DFT results

reaction Ti(CH3CH(CH3)O)2* → Ti(CH3CH(CH3)O)(CH3C(CH3)O)* + H* on Si/Ti-terminated Ti5Si3(0001) | harmonic transition-state theory on r2SCAN+rVV10//rev-vdW-DF2 (remark: the same calculation in rev-vdW-DF2 missed its lab check on barriers; run without spin, with rev-vdW-DF2's change with spin added; the program warned about an electronic state) | log10 of the forward rate constant in s⁻¹ (200 °C) 10.5 | log10 of the forward rate constant in s⁻¹ (300 °C) 10.9 | log10 of the forward rate constant in s⁻¹ (400 °C) 11.2 | log10 of the backward rate constant in s⁻¹ (300 °C, per site at unit coverages) -0.7
reaction TiCpCl3* + H* → TiCpCl2* + HCl* on N/Ti-terminated TiN(100) | harmonic transition-state theory on optB88-vdW//rev-vdW-DF2 (remark: the same calculation in rev-vdW-DF2 missed its lab check on barriers; an adsorbed state has a lower form, perhaps behind a barrier; only an estimate, as no saddle converged; a reactant or product has no intact minimum) | log10 of the forward rate constant in s⁻¹ (200 °C, per site at unit coverages) 3.1 | log10 of the forward rate constant in s⁻¹ (300 °C, per site at unit coverages) 4.7 | log10 of the forward rate constant in s⁻¹ (400 °C, per site at unit coverages) 5.8
SiH3CH3* → CH3* + SiH3* on tetragonal MoSi2(112) (Si-terminated) with 8.1 Cl/nm² preadsorbed, A = 1.24 nm² | harmonic transition-state theory on RPBE//rev-vdW-DF2 (remark: the surface itself rearranges; the layer has a lower arrangement that the search missed; the layer rearranges into a higher form than its reference, and a lower one may exist; may include a further rebuilding of the surface; the reactant is unbound in this method, so this means little) | log10 of the forward rate constant in s⁻¹ (200 °C) -25.3 | log10 of the forward rate constant in s⁻¹ (300 °C) -18.9 | log10 of the forward rate constant in s⁻¹ (400 °C) -14.5
the reaction Ru(CH2CHCH2)2(cod)* → Ru(cyclo[CCH2CH2CHCHCH2CH2CH])(CH2CHCH2)2* + H* on Ru(0001) precovered with 7.5 O per nm², 1.59 nm² cell, cod: 1,5-cyclooctadiene | harmonic transition-state theory on optB88-vdW//rev-vdW-DF2 (remark: the same calculation in rev-vdW-DF2 missed its lab check on clean surfaces' barriers; the barrier may be too high, as the path starts above the reactants' lowest state; may be too fast, as any rise to the separated fragments isn't counted) | log10 of the forward rate constant in s⁻¹ (200 °C) -1.0 | log10 of the forward rate constant in s⁻¹ (300 °C) 1.4 | log10 of the forward rate constant in s⁻¹ (400 °C) 3.1
elementary step CH3C(CH2)(CH3)N* → CH3C(CH2)CH3* + N* on the N-precovered (14.8 per nm²) Si-terminated Mo3Si(110) surface, A = 1.35 nm² | harmonic transition-state theory on rev-vdW-DF2 (remark: this method missed its lab check on clean surfaces' barriers; the surface itself rearranges; the layer rearranges into a lower form than its reference; the layer has a lower arrangement that the search missed; counts from the reactant's rearranged layer; the top may be too high, as its layer is in a higher form than the reactant's; may include a further rebuilding of the surface; no saddle, and the path may rise further) | log10 of the forward rate constant in s⁻¹ (200 °C) -4.4 | log10 of the forward rate constant in s⁻¹ (300 °C) -1.2 | log10 of the forward rate constant in s⁻¹ (400 °C) 1.1 | log10 of the backward rate constant in s⁻¹ (300 °C, per site at unit coverages) 11.0
reaction MoH2Cp2* → MoHCp2* + H* on Mo(110) precovered with 4.6 NH per nm², A = 1.75 nm² | harmonic transition-state theory on RPBE//rev-vdW-DF2 (remark: an adsorbate's ring lies on the surface, and has nearly left its metal; may be too fast, as any rise to the separated fragments isn't counted) | log10 of the forward rate constant in s⁻¹ (200 °C) 12.0 | log10 of the forward rate constant in s⁻¹ (300 °C) 12.2 | log10 of the forward rate constant in s⁻¹ (400 °C) 12.4
reaction Rh(CH2CHCHCH2)(Cp)* → Rh(cyclo[CCHCHCHCH])(CH2CHCHCH2)* + H* on Rh(211) precovered with 1.7 (Cp) per nm², A = 1.78 nm² | harmonic transition-state theory on r2SCAN+rVV10//rev-vdW-DF2 (remark: the same calculation in rev-vdW-DF2 missed its lab check on clean surfaces' barriers; the layer rearranges into a higher form than its reference, and a lower one may exist; the search may have missed a lower arrangement of the layer; the slab's lower magnetic state isn't used; may be too fast, as any rise to the separated fragments isn't counted) | log10 of the forward rate constant in s⁻¹ (200 °C) 9.5 | log10 of the forward rate constant in s⁻¹ (300 °C) 10.1 | log10 of the forward rate constant in s⁻¹ (400 °C) 10.6 | log10 of the reaction probability per collision from the gas (300 °C, if the layer doesn't block it) 0.0
the reaction Ir(CH2CHCHCH2)(Cp)* → Ir(CH2CHCHCH2)* + (Cp)* on Ir(211) precovered with 7.7 O per nm², 1.82 nm² cell | harmonic transition-state theory on optB88-vdW//rev-vdW-DF2 (remark: the same calculation in rev-vdW-DF2 missed its lab check on clean surfaces' barriers; the barrier may be too high, as the path starts above the reactants' lowest state; DFT didn't follow the whole path; may be too fast, as any rise to the separated fragments isn't counted) | log10 of the forward rate constant in s⁻¹ (200 °C) -8.2 | log10 of the forward rate constant in s⁻¹ (300 °C) -4.7 | log10 of the forward rate constant in s⁻¹ (400 °C) -2.2 | log10 of the reaction probability per collision from the gas (300 °C, if the layer doesn't block it) -3.6
elementary step *AlH2(N(CH3)2) → *AlH2 + *N(CH3)2 on the Al termination of NiAl(100) | harmonic transition-state theory on RPBE//rev-vdW-DF2 | log10 of the forward rate constant in s⁻¹ (200 °C) 5.1 | log10 of the forward rate constant in s⁻¹ (300 °C) 6.6 | log10 of the forward rate constant in s⁻¹ (400 °C) 7.6 | log10 of the backward rate constant in s⁻¹ (300 °C, per site at unit coverages) 4.1 | log10 of the reaction probability per collision from the gas (300 °C) 0.0
the reaction Ti(CH3)Cl3* → Ti(CH3)Cl2* + Cl* on Si-terminated C54-TiSi2(111) precovered with 8.8 Si per nm², 1.36 nm² cell | harmonic transition-state theory on r2SCAN+rVV10//rev-vdW-DF2 (remark: the same calculation in rev-vdW-DF2 missed its lab check on clean surfaces' barriers; may be too fast, as any rise to the separated fragments isn't counted) | log10 of the forward rate constant in s⁻¹ (200 °C) 8.6 | log10 of the forward rate constant in s⁻¹ (300 °C) 9.3 | log10 of the forward rate constant in s⁻¹ (400 °C) 9.8 | log10 of the reaction probability per collision from the gas (300 °C) -3.5
cleavage of Si2Cl6* to 2 SiCl3* on Si-terminated NbSi2(10-12) at 3.3 N(CH3)2 nm⁻² precoverage, A = 1.53 nm² | harmonic transition-state theory on r2SCAN+rVV10//rev-vdW-DF2 (remark: the same calculation in rev-vdW-DF2 missed its lab check on clean surfaces' barriers; an adsorbed state may be short-lived; the surface itself rearranges; the layer rearranges into a higher form than its reference, and a lower one may exist; the search may have missed a lower arrangement of the layer; a lower path, on which other bonds change too, may exist; only an estimate, as no saddle converged; may be too fast, as any rise to the separated fragments isn't counted) | log10 of the forward rate constant in s⁻¹ (200 °C) -9.2 | log10 of the forward rate constant in s⁻¹ (300 °C) -5.7 | log10 of the forward rate constant in s⁻¹ (400 °C) -3.2
reaction Cu(hfac)(vtms)* → Cu(vtms)* + hfac* on Al-terminated θ-CuAl2(001) precovered with 5.5 C2H5 per nm², 1.83 nm² cell, hfac: hexafluoroacetylacetonate, vtms: vinyltrimethylsilane, SiC5H12 | harmonic transition-state theory on rev-vdW-DF2 (remark: this method missed its lab check on clean surfaces' barriers; the surface itself rearranges; it may split as it lands; the layer rearranges into a higher form than its reference, and a lower one may exist; no saddle was found on the path; may be too fast, as any rise to the separated fragments isn't counted) | log10 of the forward rate constant in s⁻¹ (200 °C) -0.8 | log10 of the forward rate constant in s⁻¹ (300 °C) 1.4 | log10 of the forward rate constant in s⁻¹ (400 °C) 2.9
reaction H2* → 2 H* on Si-terminated PtSi(011) (axes b < a < c) precovered with 5.1 H per nm², A = 1.58 nm² | harmonic transition-state theory on r2SCAN+rVV10//rev-vdW-DF2 (remark: the same calculation in rev-vdW-DF2 missed its lab check on clean surfaces' barriers) | log10 of the forward rate constant in s⁻¹ (200 °C) 3.7 | log10 of the forward rate constant in s⁻¹ (300 °C) 4.8 | log10 of the forward rate constant in s⁻¹ (400 °C) 5.5 | log10 of the backward rate constant in s⁻¹ (300 °C, per site at unit coverages) 8.1 | log10 of the reaction probability per collision from the gas (300 °C, if the layer doesn't block it) -7.0
SiCl3OC(CH3)(CHC(CH3)(O))* → SiCl2OC(CH3)(CHC(CH3)(O))* + Cl* on Co/Si-terminated CoSi2(110) | harmonic transition-state theory on optB88-vdW//rev-vdW-DF2 (remark: the same calculation in rev-vdW-DF2 missed its lab check on barriers; a lower, chelated state may have been missed; DFT didn't follow the whole path) | log10 of the forward rate constant in s⁻¹ (200 °C) 6.6 | log10 of the forward rate constant in s⁻¹ (300 °C) 7.6 | log10 of the forward rate constant in s⁻¹ (400 °C) 8.3
reaction Hf(CH3NCH2)(N(CH3)2)2(Cp)* → Hf(N(CH3)2)2(Cp)* + CH3NCH2* on Hf/N-terminated HfN(100) | harmonic transition-state theory on optB88-vdW//rev-vdW-DF2 (remark: the same calculation in rev-vdW-DF2 missed its lab check on barriers; only an estimate, as no saddle converged) | log10 of the forward rate constant in s⁻¹ (200 °C) 1.5 | log10 of the forward rate constant in s⁻¹ (300 °C) 3.3 | log10 of the forward rate constant in s⁻¹ (400 °C) 4.6 | log10 of the backward rate constant in s⁻¹ (300 °C, per site at unit coverages) 2.8
dissociation of adsorbed Ta(CH3)(NH)Cl to adsorbed Ta(CH3)Cl and NH on N-terminated ε-TaN(10-11) | harmonic transition-state theory on optB88-vdW//rev-vdW-DF2 (remark: the same calculation in rev-vdW-DF2 missed its lab check on barriers; the saddle has no imaginary mode on a rigid slab) | log10 of the forward rate constant in s⁻¹ (200 °C) 2.2 | log10 of the forward rate constant in s⁻¹ (300 °C) 4.0 | log10 of the forward rate constant in s⁻¹ (400 °C) 5.3 | log10 of the backward rate constant in s⁻¹ (300 °C, per site at unit coverages) 8.2
reaction NiCp(NO)* → Ni(Cp)* + NO* on Ni/Si-terminated NiSi(111) precovered with 2.6 H per nm², A = 1.16 nm² | harmonic transition-state theory on RPBE//rev-vdW-DF2 (remark: the layer rearranges into a higher form than its reference, and a lower one may exist; may be too fast, as any rise to the separated fragments isn't counted) | log10 of the forward rate constant in s⁻¹ (200 °C) 12.9 | log10 of the forward rate constant in s⁻¹ (300 °C) 12.9 | log10 of the forward rate constant in s⁻¹ (400 °C) 12.9 | log10 of the reaction probability per collision from the gas (300 °C, if the layer doesn't block it) -0.9
dissociation of adsorbed CH3I into CH3* and I* on Al-terminated Ni2Al3(10-11) | harmonic transition-state theory on r2SCAN+rVV10//rev-vdW-DF2 (remark: the same calculation in rev-vdW-DF2 missed its lab check on barriers) | log10 of the forward rate constant in s⁻¹ (200 °C) 11.4 | log10 of the forward rate constant in s⁻¹ (300 °C) 11.6 | log10 of the forward rate constant in s⁻¹ (400 °C) 11.8 | log10 of the backward rate constant in s⁻¹ (300 °C, per site at unit coverages) -11.2 | log10 of the reaction probability per collision from the gas (300 °C) 0.0
the reaction Cu(CH3NC(CH3)NCH2)* → Cu* + CH3NC(CH3)NCH2* on Al/Cu-terminated η2-CuAl(001) (axes b < c < a) | harmonic transition-state theory on r2SCAN+rVV10//rev-vdW-DF2 (remark: the same calculation in rev-vdW-DF2 missed its lab check on barriers) | log10 of the forward rate constant in s⁻¹ (200 °C) 3.2 | log10 of the forward rate constant in s⁻¹ (300 °C) 4.9 | log10 of the forward rate constant in s⁻¹ (400 °C) 6.1 | log10 of the backward rate constant in s⁻¹ (300 °C, per site at unit coverages) 5.4
reaction RuCp2* → Ru(Cp)* + (Cp)* on Al-terminated RuAl(100) precovered with 3.1 CH3CH(CH2)CH3 per nm², A = 1.61 nm² | harmonic transition-state theory on optB88-vdW//rev-vdW-DF2 (remark: the same calculation in rev-vdW-DF2 missed its lab check on clean surfaces' barriers; DFT didn't follow the whole path; may be too fast, as any rise to the separated fragments isn't counted) | log10 of the forward rate constant in s⁻¹ (200 °C) -15.8 | log10 of the forward rate constant in s⁻¹ (300 °C) -10.8 | log10 of the forward rate constant in s⁻¹ (400 °C) -7.3 | log10 of the reaction probability per collision from the gas (300 °C, if the layer doesn't block it) -20.4
dissociation of adsorbed SiH2Cl2 into adsorbed SiHCl2 and H on F-covered, Si-terminated tetragonal WSi2(112) (14.5 F nm⁻²), A = 1.24 nm² | harmonic transition-state theory on rev-vdW-DF2 (remark: this method missed its lab check on clean surfaces' barriers; the surface itself rearranges; the layer rearranges into a lower form than its reference; the layer has a lower arrangement that the search missed; counts from the reactant's rearranged layer; may include a further rebuilding of the surface) | log10 of the forward rate constant in s⁻¹ (200 °C) -1.9 | log10 of the forward rate constant in s⁻¹ (300 °C) 0.5 | log10 of the forward rate constant in s⁻¹ (400 °C) 2.2
the reaction SiBr2Cl2* → SiBrCl2* + Br* on Si-terminated HfSi(210) (axes b < c < a) | harmonic transition-state theory on optB88-vdW//rev-vdW-DF2 (remark: the same calculation in rev-vdW-DF2 missed its lab check on barriers) | log10 of the forward rate constant in s⁻¹ (200 °C) 11.0 | log10 of the forward rate constant in s⁻¹ (300 °C) 11.3 | log10 of the forward rate constant in s⁻¹ (400 °C) 11.5 | log10 of the backward rate constant in s⁻¹ (300 °C, per site at unit coverages) -9.6 | log10 of the reaction probability per collision from the gas (300 °C) 0.0
the reaction Mo((CH3)3CNH)((CH3)3CN)(NH)* → Mo((CH3)3CNH)((CH3)3CN)N* + H* on Mo/N-terminated β-Mo2N(001) | harmonic transition-state theory on optB88-vdW//rev-vdW-DF2 (remark: the same calculation in rev-vdW-DF2 missed its lab check on barriers) | log10 of the forward rate constant in s⁻¹ (200 °C) 4.8 | log10 of the forward rate constant in s⁻¹ (300 °C) 6.3 | log10 of the forward rate constant in s⁻¹ (400 °C) 7.3 | log10 of the backward rate constant in s⁻¹ (300 °C, per site at unit coverages) 4.3
reaction ZrCp2Cl* → ZrCp2* + Cl* on Al-terminated D023-ZrAl3(110) | harmonic transition-state theory on rev-vdW-DF2 (remark: this method missed its lab check on barriers; the barrier may be far too high, as the path may not begin at the reactant's lowest pose) | log10 of the forward rate constant in s⁻¹ (200 °C) 4.0 | log10 of the forward rate constant in s⁻¹ (300 °C) 5.5 | log10 of the forward rate constant in s⁻¹ (400 °C) 6.5 | log10 of the backward rate constant in s⁻¹ (300 °C, per site at unit coverages) 5.7
dissociation of Al(C2H5)3* into Al(C2H5)2* and C2H5* on the Al-terminated Al3Ta(110) slab precovered by N(CH3)2 at 2.9 per nm², A = 1.4 nm² | harmonic transition-state theory on RPBE//rev-vdW-DF2 (remark: it may split as it lands; the layer rearranges into a higher form than its reference, and a lower one may exist; may be too fast, as any rise to the separated fragments isn't counted; the reactant is unbound in this method, so this means little) | log10 of the forward rate constant in s⁻¹ (200 °C) -3.9 | log10 of the forward rate constant in s⁻¹ (300 °C) -1.5 | log10 of the forward rate constant in s⁻¹ (400 °C) 0.3
splitting of SiCl2(CH3)2* into co-products SiCl2CH3* and CH3* on the (111) face of nickel | harmonic transition-state theory on r2SCAN+rVV10//rev-vdW-DF2 (remark: the same calculation in rev-vdW-DF2 missed its lab check on barriers; only an estimate, as no saddle converged; further bonds break past the saddle) | log10 of the forward rate constant in s⁻¹ (200 °C) 9.5 | log10 of the forward rate constant in s⁻¹ (300 °C) 9.9 | log10 of the forward rate constant in s⁻¹ (400 °C) 10.1 | log10 of the backward rate constant in s⁻¹ (300 °C, per site at unit coverages) 2.3 | log10 of the reaction probability per collision from the gas (300 °C) -0.9
decomposition of Al(CH3)2Cl* to Al(CH3)Cl* + CH3* on PF3-covered Al/Rh-terminated RhAl(110) at 3.0 PF3/nm², A = 1.01 nm² | harmonic transition-state theory on rev-vdW-DF2 (remark: this method missed its lab check on clean surfaces' barriers; may be too fast, as any rise to the separated fragments isn't counted) | log10 of the forward rate constant in s⁻¹ (200 °C) 12.4 | log10 of the forward rate constant in s⁻¹ (300 °C) 12.5 | log10 of the forward rate constant in s⁻¹ (400 °C) 12.5 | log10 of the reaction probability per collision from the gas (300 °C, if the layer doesn't block it) 0.0
the reaction Ti(CH3)Cl3* → TiCl3* + CH3* on Al-terminated γ-TiAl(110) precovered with 3.7 CH3CH(CH2)CH3 per nm², 1.37 nm² cell | harmonic transition-state theory on rev-vdW-DF2 (remark: this method missed its lab check on clean surfaces' barriers; the layer rearranges into a higher form than its reference, and a lower one may exist; the saddle has no imaginary mode on a rigid slab; may include a further rebuilding of the surface; may be too fast, as any rise to the separated fragments isn't counted) | log10 of the forward rate constant in s⁻¹ (200 °C) 6.4 | log10 of the forward rate constant in s⁻¹ (300 °C) 7.6 | log10 of the forward rate constant in s⁻¹ (400 °C) 8.5